Within GW (G0W0 from PBE), In2O3 [Pbcn] (uniaxial strain ∥ [010]: -0.75%) is found to have a calculated band gap of 1.9 eV. In the lab, unstrained In2O3 (bixbyite, Ia-3) shows a band gap of 2.7 eV (indirect, from optical absorption, approximate).
Within r2SCAN, NbInGa [Cmcm] is found to have a volume of 18 Å³/atom.
Mg2BeHgZn2TeS5 [P1] was studied in r2SCAN, where its static dielectric constant equals 10.
ZnTiO3 [P-1] (-1% biaxial strain parallel to (001)) was studied in SevenNet-0 (machine-learned potential), where its energy relative to the unstrained cell equals 1.036 meV/atom and its mean in-plane stress, positive in tension equals -1.134 GPa.
Within PBEsol, Sr5Se2S2Te [Cm] is found to have a volume of 30 Å³/atom.
Within r2SCAN, V2Pt3Zn [P4/mmm] (+1.5% uniaxial strain along [001]) is found to have a lattice constant a of 2.717 Å, a lattice constant c of 11.51 Å, a density of 14.71 g/cm³, a mean distance to the nearest neighbour of 2.687 Å, a shortest distance from Pt to its first shell of neighbours of 2.672 Å and a longest distance from Pt to its first shell of neighbours of 2.738 Å.
HfTi3CN3 [Pm-3m] was studied in PBEsol+DMFT, where its largest lasting moment of a d shell in the paramagnet equals 0.082 μB, its largest instantaneous moment of a d shell equals 1.455 μB and its mass enhancement of the quasiparticles equals 1.142.
Within PET-MAD-S 1.6 (machine-learned potential), SrPt3Si2 [P6/mmm] is found to have a bulk modulus of 146 GPa.
Co2HfSi2 [Fmmm] was studied in HSE06, where its volume equals 13 Å³/atom.
AgBC4P3N [R3m] was studied in HSE06 (remark: doubtful: it includes the strain energy of another functional's geometry), where its energy of mixing from AgBC4N4 and AgBC4P4 in the P-43m structure equals -22.41 meV/atom.
GeSi9 [I-4] was studied in GFN1-xTB (tight binding), where its transverse speed of sound in a polycrystal equals 4.324 km/s and its elastic Debye temperature equals 509.4 K.
Zr6AuGa [Pm-3] was studied in r2SCAN, where its formation energy equals -0.4 eV/atom.
SrF2 [Pnnm] was studied in PBEsol, where its lowest optical phonon at the zone centre (negative if imaginary) equals 41.54 cm⁻¹.
ZrPtSe3Te [P3m1] was studied in r2SCAN+rVV10, where its density of states within about 0.2 eV of the Fermi level equals 0.141 states/eV per atom.
CuAgIn2Se4 [I-4] was studied in HSE06, where its volume equals 27 Å³/atom.
Within r2SCAN, A15 Nb3Sn (uniaxial strain ∥ [111]: -1%) (remark: without LO-TO splitting) is found to have a highest zone-center phonon frequency of 205 cm-1.
CaMg2N2O8 [P-3] was studied in optPBE-vdW, where its formation energy equals -1.4 eV/atom.
InGa2Al [R-3m] was studied in PET-MAD-S 1.6 (machine-learned potential), where its volume equals 19 Å³/atom.
Within HSE06, LuCoBN [P4/nmm] is found to have a calculated band gap of 0.0 eV.
Within MACE-MPA-0 (machine-learned potential), NaAg4Br5 [I4/mmm] (biaxially strained by +1.6% in the (001) plane, cell otherwise fixed) (remark: without LO-TO splitting) is found to have a highest zone-center phonon frequency of 135 cm-1.
Cs2MoF5 [P4/mmm] (-0.75% biaxial strain in the (001) plane) was studied in PBEsol+DMFT (remark: not the ground state), where its largest lasting moment of a d shell in the paramagnet equals 2.852 μB and its largest instantaneous moment of a d shell equals 2.949 μB.
NbMn4In [F-43m] was studied in MACE-MPA-0 (machine-learned potential), where its shear modulus (Hill average) equals 64.43 GPa, its Young's modulus (Hill average) equals 171.4 GPa, its elastic constant C11 equals 245.4 GPa, its elastic constant C12 equals 129.8 GPa, its elastic constant C44 equals 69.27 GPa and its Poisson's ratio (Hill average) equals 0.330.
Within PBEsol, Hg3ZnSe2Te2 [Pmm2] is found to have a volume of 30 Å³/atom.
CdAl4As4S [R3m] was studied in PBEsol, where its volume equals 23 Å³/atom.
CaTiCu2 [P4/mmm] was studied in HSE12, where its density of states within about 0.2 eV of the Fermi level equals 0.430 states/eV per atom, its spin polarisation near the Fermi level equals -12.68 % and its largest spin moment on one atom equals 0.599 μB.
Within PBEsol, TiSnO4 [I-4m2] is found to have a calculated band gap of 2.4 eV.
Ga3BP4 [R3m] was studied in PBEsol, where its volume equals 18 Å³/atom.
MgIn2SnO6 [P-3m1] was studied in DD-RSH-CAM+SOC, where its calculated smallest direct gap equals 2.355 eV.
Within v2-sregTM, AlAsO4 [Cmcm] is found to have a mean electron effective mass of 0.39 m_e.
AlNbO4 [F-43m] was studied in EV93, where its calculated band gap equals 4.9 eV.
GaAl2Sb3 [Imm2] was studied in r2SCAN, where its transverse speed of sound in a polycrystal equals 2.673 km/s and its elastic Debye temperature equals 286.4 K.
Within WC, MnRuAuAl [F-43m] is found to have a density of states within about 0.2 eV of the Fermi level of 0.550 states/eV per atom, a mean Fermi velocity of 4.126 10⁵ m/s, a spin polarisation near the Fermi level of -24.77 % and a largest spin moment on one atom of 3.486 μB.